Calculated properties

Formula & Space group & System & Functional & Remark & Result \\
\hline
missing aluminum atom near the interface of Al$_{0.25}$Ga$_{0.75}$N coherently grown on GaN(0001) & - & 1.6 Å into Al$_{0.25}$Ga$_{0.75}$N off interface 1, where GaN presents its Ga face (0001) to Al$_{0.25}$Ga$_{0.75}$N, 4×N coordination & DFT-HSE06 & one site in one model; the defect moves or rebonds away from this site; a broken-symmetry spin state; this method missed its lab check & effective correlation energy U (negative for negative-U behavior), charge state +2 0.02 eV; effective correlation energy U (negative for negative-U behavior), charge state +1 -0.25 eV \\
reaction AlH(CH3)2* → AlH(CH3)* + CH3* on Al-terminated γ-TiAl(110) precovered with 4.4 N(CH3)2 per nm² & - & lateral cell area: 1.37 nm² & RPBE//rev-vdW-DF2 & the layer rearranges into a higher form than its reference, and a lower one may exist; only an estimate, as no saddle converged; further bonds break past the saddle & reverse activation energy relative to the separately adsorbed products 1.55 eV; transition-state energy relative to the gas-phase reactant 1.37 eV \\
InN (0001) face covered with adsorbed hydrogen & - & reaction SiH2Cl2(g) + H* → SiH2Cl* + HCl(g) (exchange with a surface group; the molecule's Cl atom bonds to the surface group's H atom, and the rest of the molecule stays on the surface) at a surface In atom, H on 3 of every 4 surface atoms, 1.30 nm² slab cell & r²SCAN+rVV10 & not checked against measurements & E$_{ads}$ before reaction (negative = bound) -0.66 eV \\
aqueous cleavage of the Si-O bond of Si(OSi(OH)3)2(OH)-OSi(OH)3 (a cluster model of SiO2) by water (helped by H3PO4) & - & associative pathway, 3 additional explicit waters, etchant concentration 1 mol/L & ωB97M-V/SMD//B3LYP-D4 & this method missed its lab check; the change with temperature is unreliable & effective activation Gibbs energy at 80 °C (maximum rise above the lowest preceding minimum, reactants included) 94.8 kJ/mol; log₁₀(k$_{TST}$/s⁻¹) per bond (80 °C, [etchant] = 1 M) -1.2; effective activation Gibbs energy at 160 °C (maximum rise above the lowest preceding minimum, reactants included) 115.6 kJ/mol; log₁₀(k$_{TST}$/s⁻¹) per bond (160 °C, [etchant] = 1 M) -1.0 \\
diamond cubic silicon & - & rhodium substitutional ($\mathrm{Rh_{Si}}$), charge-neutral, 1 unpaired spin & DFT-HSE06 & rough, as its electronic state depends on the k-points & Rh–Si distance to the 3 nearest Si neighbors 2.32 Å; Rh–Si bond-stretching stiffness for each of the 3 Si atoms closest to Rh 8.4 eV/Å²; separation between rhodium and its 4th closest neighboring silicon atom 2.32 Å; Rh–Si stretching force constant for the 4th nearest Si atom 9.1 eV/Å² \\
a-In-Ga-O (cation ratio In:Ga = 3:1) & - & O atom (neighbours Ga at 1.85 Å (which has 4 O), In at 2.16 Å (5 O), In at 2.24 Å (3 O); 3.08 Å from the defect) at an O vacancy (charge 0; the missing O was bonded to 3 In; nearest metals In at 1.6 Å, In at 2.2 Å, In at 2.6 Å, In at 2.8 Å and Ga at 3.0 Å), convolved with a 1 eV broadening function, energies calibrated on the observed peak of ZnO & LAK with a full core hole on r²SCAN geometries & such values missed their lab check; a learned potential made the glass & oxygen K-edge XAS onset (0.25 Mb cross-section threshold) 531.75 eV; O K-edge XAS centroid (528–548 eV) 538.05 eV; O K-edge XANES peak energy (peak 1 of 4) 534.4 eV; O K-edge photoabsorption peak location (no. 2 of 4) 536.3 eV; hν at O K-edge XAS peak 3 of 4 538.0 eV; E$_{peak}$ (O K-edge XAS, peak 4 of 4) 542.0 eV \\
Ru(0001) with hcp-site O at one-quarter-monolayer coverage in a (2×2) arrangement & - & band of the antisymmetric deformation of CH3 bonded to three Ru (the higher in wavenumber of 2 such; one mode per cell) at the reacting site after the step AlMe3 → AlMe2* + Me*, A$_{cell}$ = 1.0 nm² & rev-vdW-DF2 & such values missed their lab check in r2SCAN+rVV10; the product may have lower forms & harm. freq. 1378 cm⁻¹ \\
MoO$_2$Cl$_2$* on CH$_3$-precovered Si-terminated t-MoSi$_2$(112) (6.5 CH$_3$ per nm²) & - & lateral cell area: 1.24 nm² & rev-vdW-DF2 & the surface itself rearranges; the layer rearranges into a higher form than its reference, and a lower one may exist; it may split as it lands; the layer has a lower arrangement that the search missed; may include a further rebuilding of the surface & longest intra-adsorbate Mo-O bond length 2.20 Å \\
C substituting for O near the a-HfO$_2$/a-InGa$_3$Zn$_2$O$_8$ interface & - & z = 0.1 Å into amorphous HfO$_2$, with z = 0 at interface 1 & HISS & one site in one model; a metastable level in HSE06; the same calculation in HSE06 missed its lab check & E$_t$ − E$_v$ (-1/-2), a-InGa$_3$Zn$_2$O$_8$ 3.59 eV \\
α-cristobalite SiO$_2$(101) surface with 4.9 single silanol groups per nm² & - & band of the bend of OH bonded to Si (mixed with the torsion of OH bonded to Si; the lower in wavenumber of 2 such; one mode per cell) at the reacting site after the step O-HfI3* + NH3 → O-HfI2(NH2)* + HI (earlier: HfI4 binds at O-H and loses I as HI), A$_{cell}$ = 1.6 nm² & r²SCAN+rVV10 & the product may have lower forms & contribution of the assigned motion to the band 56 % \\
amorphous indium gallium zinc oxide (In:Ga:Zn = 3:1:1 in atomic ratio) with interstitial oxygen & - & charge -2, as an oxide ion, with O bonded to Ga at 2.01 Å, Zn at 2.03 Å, Zn at 2.08 Å, In at 2.18 Å & DFT-r2SCAN & a learned potential made the glass & wavenumber of the highest harmonic normal mode of the defect in a frozen host 491 cm⁻¹; Bader effective charge of that O -1.30 e \\
a-Ga-Zn-O (cation ratio Ga:Zn = 5:1) & - & Ga atom (bonded to 4 O at 1.81 to 1.86 Å) (the higher in coupling of 2 such), defect-free, melt-quenched sample 4 & LAK on r²SCAN geometries & such values missed their lab check; a learned potential made the glass & ⁷¹Ga QCC (C_Q) -19.1 MHz \\
bare AlN(10-10) & - & surface Al atom (bonded to 3 N, and to C of the adsorbate; level with the adsorbate-free surface's top heavy atom) beside intact adsorbed CF2, coverage 1.08 per nm² & r²SCAN ΔSCF on r²SCAN+rVV10 geometries & its lab check passed, but had no case like this; its calibration, in a metal, may not carry over; at best metastable, as a reacted form is lower & E$_B$(Al 2p3/2) (adsorbate-free surface E$_{vac}$ = 0, calibrated to one experimental line) 77.52 eV \\
hydroxyl-covered anatase TiO$_2$(001) with a terminal OH density of 4.7 × 10¹⁴ cm⁻² & - & F atom (in F3Ti; bonded to Ti; one of 3 alike) of the adsorbed product of the step O-H* + TiF4 → O-TiF3* + HF, at a coverage of 0.78/nm² & r²SCAN+rVV10 & the real surface's full reconstruction is left out; the product may have lower forms & bond distance R(F–Ti) 1.76 Å; height above the topmost non-hydrogen atom of the adsorbate-free surface 2.1 Å \\
wet-etch step in which aqueous H$_2$O$_2$ breaks the Zr-O bond of the ZrO$_2$ cluster model Zr(OH)F$_2$-OZr(OH)$_3$ while keeping its own O-O bond & - & 1 M etchant, 3 more waters treated explicitly, bond from the metal to the incoming group forms first & ωB97M-V/C-PCM//B3LYP-D4 & this method missed its lab check; includes the metal's uptake of water; the metal may hold too few waters; forms with a further bridge, which can be much lower, were left out & ΔG of the reactant complex vs. separated reactants (25 °C) -120.6 kJ/mol; Gibbs energy of activation Δ‡G for TS1 measured from the isolated reactants (formation of the Zr-O bond, 25 °C) -107.3 kJ/mol; G(first intermediate) − G(separated reactants) at 25 °C (intermediate with the bond intact and a new non-water group on the metal) -140.5 kJ/mol; ΔG(IM2) relative to isolated reactants (bond unbroken, new metal-bound group other than H₂O, T = 25 °C) -167.4 kJ/mol; Gibbs energy ΔG of transition state 3 (involving 2 hydrogen transfers) at 25 °C referenced to the reactants at infinite separation -88.8 kJ/mol; IM3 free energy (ΔG) measured from the separate reactants at 25 °C with a new group other than water attached to the metal before bond cleavage -173.0 kJ/mol \\
tetragonal copper dialuminide (CuAl$_2$) & I4/mcm & sulfur atoms randomly occupying aluminum lattice sites, 18% of Al sites, equivalent to 11.9 per 100 total lattice sites & LDA on PBEsol geometries & the lattice partly rebuilt itself on relaxing & g(E$_F$), electronic density of states per atom at the Fermi level 0.29 states/(eV atom) \\